First-principles data

SnGe4C (space group I-4m2, #119) by r2SCAN meta-GGA → density of states within about 0.2 eV of the Fermi level 0.163 states/eV per atom
ordered Mg0.5Zn0.5Se(110) surface (space group Pna21, #33), 10.7 Å film by HSE06 hybrid DFT → mean distance to the nearest neighbour 2.459 Å, distance between the film's outermost nuclei 10.71 Å, shortest distance between two atoms 2.345 Å
chalcopyrite AgAlTe2, Ta_Al center, 1 in 8 by SevenNet-l3i5 (machine-learned potential) → substitution energy 1.88 eV
NbNi2(001) surface (space group Cmcm, #63), 11.0 Å film by HSEsol (remark: doubtful: it includes the strain energy of another functional's geometry) → surface energy 2.33 J/m2
Ca2Cu2Ga(100) surface (space group C2/c, #15), 13.7 Å film by DFT-LDA (remark: doubtful: it includes the strain energy of another functional's geometry) → surface energy 0.87 J/m2
In4N3P (space group P3m1, #156) by r2SCAN meta-GGA → lattice constant a 3.678 Å, lattice constant c 12.15 Å
MnF2 (space group Pbcn), neutral Mn vacancy, 24-atom cell by HSE06 hybrid DFT → calculated widest gap near the Fermi level 2.814 eV, calculated gap between filled and empty levels 2.814 eV, net spin moment of the cell 3 μB, largest spin moment on one atom 4.431 μB; vs experimental value: undoped MnF2 (rutile, P42/mnm): band gap 9.0 eV
RhNiGe4 (space group C2/m, #12) by DFT (PBEsol) → volume 16.0 Å³/atom